Computed values

wurtzite aluminium nitride [P6$_{3}$mc, No. 186], silicon interstitial (Si$_{i}$), q = +4, without phonon-carrier scattering, orientational average by r²SCAN + T-matrix and Boltzmann transport (remark: this method missed its lab check on dopants that give free carriers; the defect's scattering is probably a little low; rough, as an atom is too loosely held to be harmonic) → number density of defects degrading the 300 K lattice thermal conductivity by 10% 2.7e+18 cm^-3, number density of defects degrading the 300 K lattice thermal conductivity by 50% 3.6e+19 cm^-3
4H-carborundum, magnesium substitutional on carbon (Mg$_{C}$), polytype 4H, Mg relaxed away from the quasi-cubic C position, defect charge +2, 2 unpaired electrons, phonon scattering by carriers excluded, mean over directions by r²SCAN + T-matrix and Boltzmann transport (remark: this method missed its lab check on dopants that give free carriers; the defect's scattering is probably a little low; leaves out scattering by the defect's spin or reorientation; may not be converged in the phonon mesh) → number density of defects degrading the 300 K lattice thermal conductivity by 10% 2.5e+18 cm^-3, number density of defects degrading the 300 K lattice thermal conductivity by 50% 4.3e+19 cm^-3
wurtzite gallium mononitride, nickel substitutional on gallium (Ni$_{Ga}$), neutral charge state, spin moment 3 μ$_{B}$, orientationally averaged by PBEsol (partly with r²SCAN force constants) + T-matrix and Boltzmann transport (remark: the same calculation in r2SCAN missed its lab check; leaves out scattering by the defect's spin or reorientation) → number density of defects degrading the 300 K lattice thermal conductivity by 10% 7.1e+19 cm^-3
elemental silicon-I, substitutional molybdenum (Mo$_{Si}$), charge state 0, 2 unpaired spins by PBEsol (partly with r²SCAN force constants) + T-matrix and Boltzmann transport (remark: the same calculation in r2SCAN missed its lab check; leaves out scattering by the defect's spin or reorientation; from a small supercell, whose images affect the defect strongly) → number density of defects degrading the 300 K lattice thermal conductivity by 10% 3.2e+18 cm^-3, number density of defects degrading the 300 K lattice thermal conductivity by 50% 7e+19 cm^-3
zinc-blende GaAs [F-43m], Sn on As's site, charge -1, no free-carrier scattering by HSE06 (partly with r²SCAN force constants) + T-matrix and Boltzmann transport (remark: the same calculation in r2SCAN missed its lab check on dopants that give free carriers; the defect's scattering is probably a little low) → number density of defects degrading the 300 K lattice thermal conductivity by 10% 2.2e+19 cm^-3, number density of defects degrading the 300 K lattice thermal conductivity by 50% 4.5e+20 cm^-3
cubic indium monoarsenide [F$\bar{4}$3m, No. 216], zinc substitutional on indium (Zn$_{In}$), defect charge -1, carrier-phonon scattering not included by r²SCAN + T-matrix and Boltzmann transport (remark: this method missed its lab check on dopants that give free carriers; the defect's scattering is probably a little low; the change in the bonds probably reaches beyond the atoms calculated; the host's gap nearly or wholly closes in this functional) → number density of defects degrading the 300 K lattice thermal conductivity by 10% 5.6e+19 cm^-3, number density of defects degrading the 300 K lattice thermal conductivity by 50% 1e+21 cm^-3
α-aluminum(III) oxide, chromium substitutional on aluminum (Cr$_{Al}$), neutral charge state, spin moment 3 μ$_{B}$, orientationally averaged by PBEsol (partly with r²SCAN force constants) + T-matrix and Boltzmann transport (remark: the same calculation in r2SCAN missed its lab check; leaves out scattering by the defect's spin or reorientation) → number density of defects degrading the 300 K lattice thermal conductivity by 10% 1.9e+20 cm^-3
cubic boron nitride, zinc interstitial (Zn$_{i}$), defect charge +2, carrier-phonon scattering not included by PBEsol (partly with r²SCAN force constants) + T-matrix and Boltzmann transport (remark: the same calculation in r2SCAN missed its lab check on dopants that give free carriers; the defect's scattering is probably a little low; from a small supercell, whose images affect the defect strongly) → number density of defects degrading the 300 K lattice thermal conductivity by 10% 2.2e+18 cm^-3, number density of defects degrading the 300 K lattice thermal conductivity by 50% 3.4e+19 cm^-3
c-diindium trioxide, arsenic substitutional on oxygen (As$_{O}$), +1 charge state, As displaced from the lattice site on relaxation, without phonon–carrier scattering by HSE06 (partly with r²SCAN force constants) + T-matrix and Boltzmann transport (remark: the same calculation in r2SCAN missed its lab check on dopants that give free carriers; the defect's scattering is probably a little low) → number density of defects degrading the 300 K lattice thermal conductivity by 10% 2.5e+19 cm^-3, number density of defects degrading the 300 K lattice thermal conductivity by 50% 5.1e+20 cm^-3
cubic diamond (carbon), substitutional platinum (Pt$_{C}$), +1 charge state with 1 unpaired e⁻, excluding scattering by free carriers by r²SCAN + T-matrix and Boltzmann transport (remark: this method missed its lab check on dopants that give free carriers; leaves out scattering by the defect's spin or reorientation; rough, as its electronic state depends on the k-points; the force constants are rough) → number density of defects degrading the 300 K lattice thermal conductivity by 10% 8.2e+17 cm^-3, number density of defects degrading the 300 K lattice thermal conductivity by 50% 1.2e+19 cm^-3
c-boron monoarsenide, aluminum substitutional on boron (Al$_{B}$), uncharged by PBEsol (partly with r²SCAN force constants) + T-matrix and Boltzmann transport (remark: the same calculation in r2SCAN missed its lab check) → number density of defects degrading the 300 K lattice thermal conductivity by 10% 7e+17 cm^-3, number density of defects degrading the 300 K lattice thermal conductivity by 50% 8.2e+18 cm^-3
zinc-blende GeSi [F-43m], interstitial Zn, ordered model, neutral by r²SCAN + T-matrix and Boltzmann transport (remark: this method missed its lab check; the real, disordered material conducts heat much less well) → number density of defects degrading the 300 K lattice thermal conductivity by 10% 2.4e+18 cm^-3, number density of defects degrading the 300 K lattice thermal conductivity by 50% 4.6e+19 cm^-3
IGZO (ZnInGaO$_{4}$) [R3m, No. 160], aluminum substitutional on gallium (Al$_{Ga}$), direction-averaged, ordered cell, neutral charge state by PBEsol (partly with r²SCAN force constants) + T-matrix and Boltzmann transport (remark: the same calculation in r2SCAN missed its lab check; the real, disordered material conducts heat much less well) → number density of defects degrading the 300 K lattice thermal conductivity by 10% 4.6e+20 cm^-3
zinc-blende InP [F-43m], F on P's site, charge +2, F relaxed off the site, no free-carrier scattering by HSE06 (partly with r²SCAN force constants) + T-matrix and Boltzmann transport (remark: the same calculation in r2SCAN missed its lab check on dopants that give free carriers; the defect's scattering is probably a little low; rough, as a distortion around the defect is nearly unstable) → number density of defects degrading the 300 K lattice thermal conductivity by 10% 3.3e+17 cm^-3, number density of defects degrading the 300 K lattice thermal conductivity by 50% 9.3e+18 cm^-3
wurtzite BeO [P63mc], Sb on Be's site, charge +1, no free-carrier scattering, averaged over directions by HSE06 (partly with r²SCAN force constants) + T-matrix and Boltzmann transport (remark: the same calculation in r2SCAN missed its lab check on dopants that give free carriers; the defect's scattering is probably a little low) → number density of defects degrading the 300 K lattice thermal conductivity by 10% 3.5e+18 cm^-3, number density of defects degrading the 300 K lattice thermal conductivity by 50% 4e+19 cm^-3
diamond-cubic germanium [Fd$\bar{3}$m, No. 227], substitutional oxygen (O$_{Ge}$), net charge -2, off-centre O in the optimised geometry, akin to an interstitial with an adjacent vacancy, scattering by mobile carriers omitted by PBEsol (partly with r²SCAN force constants) + T-matrix and Boltzmann transport (remark: the same calculation in r2SCAN missed its lab check on dopants that give free carriers; rough, as its electronic state depends on the k-points; the host's gap nearly or wholly closes in this functional; rough, as it relaxed to another structure than r2SCAN's; that move may be an artifact of one k-point; rough, as its distortion may be an artifact of one k-point) → number density of defects degrading the 300 K lattice thermal conductivity by 10% 2.3e+18 cm^-3, number density of defects degrading the 300 K lattice thermal conductivity by 50% 4e+19 cm^-3
wurtzite zinc monoxide, lanthanum substitutional on zinc (La$_{Zn}$), q = +1, without phonon-carrier scattering, orientational average by HSE06 (partly with r²SCAN force constants) + T-matrix and Boltzmann transport (remark: the same calculation in r2SCAN missed its lab check on dopants that give free carriers; the defect's scattering is probably a little low) → number density of defects degrading the 300 K lattice thermal conductivity by 10% 4.7e+18 cm^-3, number density of defects degrading the 300 K lattice thermal conductivity by 50% 1.2e+20 cm^-3
monoclinic gallium sesquioxide, Ga vacancy, direction-averaged, octahedral Ga position, defect charge -3, carrier scattering of phonons omitted by HSE06 (partly with r²SCAN force constants) + T-matrix and Boltzmann transport (remark: the same calculation in r2SCAN missed its lab check on dopants that give free carriers; the defect's scattering is probably a little low; a lower structure may have been missed; this charge state may not be the stable one) → number density of defects degrading the 300 K lattice thermal conductivity by 10% 3.1e+19 cm^-3, number density of defects degrading the 300 K lattice thermal conductivity by 50% 4.8e+20 cm^-3